orthorhombic Zn2InGa2As3Te2 (Imm2) / r2SCAN+rVV10 / hydrogenic donor binding energy: 5.1 meV / orbit radius of a donor electron in the hydrogenic model: 108.9 Å / static dielectric constant for point-charge screening: 12.9
NiAs-type MgTe / r2SCAN+rVV10 / hydrogenic donor binding energy: 15.1 meV / orbit radius of a donor electron in the hydrogenic model: 27.2 Å / static dielectric constant for point-charge screening: 17.5
orthorhombic BaSrGeO4 (P2_12_12_1) / DFT (PBEsol) / hydrogenic donor binding energy: 25.38 meV / orbit radius of a donor electron in the hydrogenic model: 15.5 Å / static dielectric constant for point-charge screening: 18.2
trigonal RaPb2TeSe2 (P-3m1) / r2SCAN meta-GGA / hydrogenic donor binding energy: 0.6 meV / orbit radius of a donor electron in the hydrogenic model: 145.3 Å / static dielectric constant for point-charge screening: 84.3
rhombohedral ScIn2GaO6 (R3) / r2SCAN meta-GGA / hydrogenic donor binding energy: 23.5 meV / orbit radius of a donor electron in the hydrogenic model: 20.6 Å / static dielectric constant for point-charge screening: 14.8
rhombohedral YAg3Te3 (R-3) / r2SCAN+rVV10 / hydrogenic donor binding energy: 11.2 meV / orbit radius of a donor electron in the hydrogenic model: 37.1 Å / static dielectric constant for point-charge screening: 17.1
wurtzite ZnTe (P6_3mc) / r2SCAN+rVV10 / hydrogenic donor binding energy: 16.3 meV / orbit radius of a donor electron in the hydrogenic model: 43.9 Å / static dielectric constant for point-charge screening: 10.0
orthorhombic ScGaN2 (Pna2_1) / r2SCAN meta-GGA / hydrogenic donor binding energy: 153.0 meV / orbit radius of a donor electron in the hydrogenic model: 3.8 Å / static dielectric constant for point-charge screening: 12.2
chalcopyrite LiInSe2 / r2SCAN meta-GGA / hydrogenic donor binding energy: 55.75 meV / orbit radius of a donor electron in the hydrogenic model: 15.7 Å / static dielectric constant for point-charge screening: 8.3
trigonal Sr2CdS3 (P-3m1) / r2SCAN meta-GGA / hydrogenic donor binding energy: 21.4 meV / orbit radius of a donor electron in the hydrogenic model: 21.8 Å / static dielectric constant for point-charge screening: 15.3
monoclinic Ag2Hg2SiSe3S2 (P2_1) / r2SCAN meta-GGA / hydrogenic donor binding energy: 6.3 meV / orbit radius of a donor electron in the hydrogenic model: 68.3 Å / static dielectric constant for point-charge screening: 16.6
Pb2YSbO6 (C2/c) / r2SCAN meta-GGA / hydrogenic donor binding energy: 4.4 meV / orbit radius of a donor electron in the hydrogenic model: 36.1 Å / static dielectric constant for point-charge screening: 44.9
rhombohedral Cd3BeS8 (R3) / r2SCAN meta-GGA / hydrogenic donor binding energy: 78.7 meV / orbit radius of a donor electron in the hydrogenic model: 8.0 Å / static dielectric constant for point-charge screening: 11.7
orthorhombic BaSrSiO4 (P2_12_12_1) / DFT (PBEsol) / hydrogenic donor binding energy: 45.43 meV / orbit radius of a donor electron in the hydrogenic model: 11.2 Å / static dielectric constant for point-charge screening: 14.4
monoclinic Ga2S3 (Cc) / r2SCAN meta-GGA / hydrogenic donor binding energy: 52.6 meV / orbit radius of a donor electron in the hydrogenic model: 15.0 Å / static dielectric constant for point-charge screening: 9.2
tetragonal CdZnSi2P4 (I-4) / r2SCAN meta-GGA / hydrogenic donor binding energy: 47.8 meV / orbit radius of a donor electron in the hydrogenic model: 12.6 Å / static dielectric constant for point-charge screening: 11.8